Computed values

With rev-vdW-DF2//r²SCAN+rVV10, we obtain for the reaction Si(nPr)Cl3 → Si(nPr)Cl2* + Cl* (Si(nPr)Cl3 = trichloro(propyl)silane) on bare TiN(100) surface (1.16 nm² cell) (remark: not checked against measurements) a ΔE$_{r}$ for forming the adsorbed products from the non-interacting reactants of -1.76 eV.

With RPBE, we obtain for Cl substituting for Co at the coincidence interface of Si-terminated CoSi2(111) with Ti(0001) (one solute atom per 0.86 nm², matched at 7:12 surface cells, rotated by 10.9°, Ti strained by -2.2% and -2.2%) (remark: not checked against measurements; an idealized interface, with no sites tried inside the Ti; the partner has distorted; a lower, rearranged form isn't counted; the interface was relaxed in a higher electronic state) a min E$_{seg}$ vs. substitutional solute in bulk CoSi$_{2}$ (E$_{seg}$ < 0: segregation favored) of -0.65 eV.

Calculations on a silicon-on-nitrogen antisite ($\mathrm{Si_{N}}$) in β-N$_{4}$Si$_{3}$ (charge +2, spin 1/2, on the N site with 3 Si at a mean 1.73 Å, about C1 symmetry, nucleus: N with 3 Si at 1.70 to 1.76 Å, 2.76 Å from the atom with the most spin) with PBEsol on HSE06 geometries yield a ¹⁴N Fermi contact hyperfine constant of 13.0 MHz, a ¹⁴N anisotropic hyperfine constant b (A∥ = a + 2b) of 5.54 MHz, a quadrupolar coupling constant C$_{Q}$ for nitrogen-14 of -1.60 MHz and a ∫(ρ↑ − ρ↓) dV over the atom's Voronoi cell of 0.104 electrons.

With r²SCAN with HSE06 band edges, we obtain for boron at an interstitial site ($\mathrm{B_{i}}$) in monoclinic HfO$_{2}$ (space group P2$_{1}$/c) (remark: a lower state may be missing; such peaks were too low in GaN) a vertical emission energy for radiative hole capture by the -1 state of 3.24 eV.

With rev-vdW-DF2, we obtain for Al(CH$_{3}$)Cl$_{2}$/Ni(111) (remark: a bond is so stretched that an adsorbate may be little more than its pieces; some starts fell apart, so it may be short-lived) an adsorption-induced change in zero-point energy of 0 eV, a q$_{Bader}$(ads) of 0.18 e, a work function change upon adsorption at one adsorbate per 0.85 nm² of -0.28 eV and an ω$_{max}$ of the adsorbate (harmonic) of 3025 cm⁻¹.

Calculations on the gas-phase dissociation SiH3(dmae)⁺ (rearranged) → SiH3 + dmae⁺ (rearranged) (dmae: 2-dimethylaminoethoxo) with ωB97M-V//ωB97X-D3(BJ) (remark: not checked against measurements) yield an energy change on dissociation at 0 K of 1.97 eV.

Calculations on interstitial H in amorphous In-Ga-Zn oxide (In:Ga:Zn = 5:1:6) (charge -1, as a hydroxyl whose O is bonded to Zn at 2.03 Å, In at 2.29 Å, with the next O 1.82 Å from H) with r2SCAN meta-GGA (remark: a learned potential made the glass; this method's wavenumbers just missed their lab check) yield a harmonic wavenumber of the O–H stretching mode of 3255 cm⁻¹, a d_O-H of 0.988 Å and a net charge on H by Bader partitioning of 0.59 e.

With harmonic transition-state theory on RPBE//rev-vdW-DF2, we obtain for the surface reaction CH$_{2}$CH$_{2}$OH_ads → CH$_{2}$CHOH_ads + H_ads on single-crystal Ir(111) a log10 of the forward rate coefficient in s⁻¹ at 200 °C of 9.4, a log10 of the forward rate coefficient in s⁻¹ at 300 °C of 10.2, a log10 of the forward rate coefficient in s⁻¹ at 400 °C of 10.7 and a log10 of the reverse rate coefficient in s⁻¹ per surface site at 300 °C, for unit coverages of the reacting species of 8.6.

With transition-state theory on HSE06-D3(BJ)//r²SCAN+rVV10, we obtain for MoCl5 adsorbed on Cu2O(100) with 5.6 bridging OH per nm² (a model of copper's native oxide) (1.43 nm² cell) (remark: not checked against measurements; an electron probably moves on adsorption; includes a rearrangement of the surface; its electronic state is in doubt) an activation energy of non-dissociative desorption at 250 °C (Arrhenius) of 2.50 eV, a base-10 logarithm of the rate constant for desorption of the intact molecule in s⁻¹ at 150 °C of -12.2, a base-10 logarithm of the rate constant for desorption of the intact molecule in s⁻¹ at 250 °C of -6.5, a base-10 logarithm of the rate constant for desorption of the intact molecule in s⁻¹ at 350 °C of -2.7 and a base-10 logarithm of the rate constant for desorption of the intact molecule in s⁻¹ at 450 °C of 0.1.

With r2SCAN meta-GGA, we obtain for a sulfur dopant on an oxygen site ($\mathrm{S_{O}}$) in monoclinic O$_{2}$Zr (on the O site with 3 Zr neighbours at a mean 2.09 Å, net spin 0 μB at charge +4 and 1 μB at charge +3) (remark: it has rearranged away from the named sites; one charge is never the lowest (negative U); such energies were too low in their lab check) an E$_{em}$ for electron capture at q = +4 (vertical, if radiative) of 1.08 eV.

Calculations on one impact of a neutral 25 eV H atom on Si(100)-(2×1), with one Br on each dimer atom (incident along the normal, aimed at a point 0.1 Å from the highest Si atom, on a line that passes 0.77 Å from Br 2.1 Å above the top and 0.10 Å from Si at the top, slab at 0 K) with r²SCAN molecular dynamics (remark: not checked against measurements; one trajectory, not a mean) yield a residual broken-bond count in the slab of 0.00.

With r²SCAN ΔSCF on r²SCAN+rVV10 geometries, we obtain for a Si atom (bonded to O and 3 C) of intact adsorbed SiMe3(OMe) on clean CoSi$_{2}$(111) surface with Si–Co–Si trilayer termination (coverage 0.91 per nm²) (remark: not checked against measurements; the hole is probably overscreened in this small cell) a core-level Si 2p3/2 binding-energy shift (relative to Si bonded to O and 3 C in gaseous SiMe3(OMe), after adding the adsorbate-free surface's work function) of 0.55 eV and a final-state (screening) part of the Si 2p3/2 shift (relative to Si bonded to O and 3 C in gaseous SiMe3(OMe), after adding the adsorbate-free surface's work function) of -1.70 eV.

With rev-vdW-DF2//r²SCAN+rVV10, we obtain for the etch step (*O)SiF3 + HCl(g) + H2O(g) → *OH + H2O(g) + SiClF3(g) (HCl breaking the last Si-O back bond, with H2O as the proton's relay; once the site has reacted with 1 HF) on (0001) face of alpha-quartz SiO$_{2}$ bearing 9.7 geminal silanols per square nanometer (1.44 nm² cell) (remark: not checked against measurements; a proton is already shared or passed in the adsorbed state) a total adsorption energy of the two co-adsorbed reactants (negative for exothermic adsorption) of -0.97 eV.

Calculations on the gas-phase reaction BiMe2(SiMe3) → BiMe2 + SiMe3 with a collision-limit estimate on r²SCAN-D4//PBE0-D3(BJ) (remark: not checked against measurements) yield an upper limit of log10 k∞ (k∞ in s⁻¹) at 200 °C of -4.3, an upper limit of log10 k∞ (k∞ in s⁻¹) at 300 °C of -0.3 and an upper limit of log10 k∞ (k∞ in s⁻¹) at 400 °C of 2.5.

With RPBE//rev-vdW-DF2, we obtain for the surface reaction BH$_{2}$Cl_ads → BHCl_ads + H_ads on single-crystal Mo(110) an E$_{a}$ from the adsorbed reactant of 0.36 eV and an E$_{TS}$ relative to the gas-phase reactant of -1.62 eV.

Calculations on non-polar orthorhombic (Pbcn) HfO2 with Sn on 12.5% of the cation sites (stress-free, one quasi-random Hf28Sn4O64 cell) with r²SCAN+rVV10 yield a Sn effective coordination number of 5.9, an average bond length of Sn of 2.066 Å, a Hf effective coordination number of 5.8, an average bond length of Hf of 2.081 Å, an O effective coordination number of 2.9 and an average bond length of O of 2.079 Å.